First-principles data

Within r2SCAN, Co12Ni9Te4 (Pmm2, orthorhombic) is found to have an elongation of the equilibrium shape of 1.03, a flatness of the equilibrium shape of 10.42, a share of the equilibrium shape on its main form of face of 85 %, a mean surface energy of the equilibrium shape of 0.35 J/m² and a sphericity of the equilibrium shape of 0.42. BaAl2Se4 (I-4, tetragonal) was studied in r²SCAN+rVV10, where its hole self-trapping energy equals 0.23 eV and its depth of the self-trapped hole's level equals 1.14 eV.